Calculated properties

Compound & Symmetry & Case & Theory & DOS near E_F (about ±0.4 eV) [states/eV per atom] \\
\hline
Sr2PdAg3Sb4 (strontium palladium silver antimonide) & #115 & neutral Ag_Sb defect (site 3 of 3), 40-atom host supercell & DFT (r2SCAN) & 0.347 \\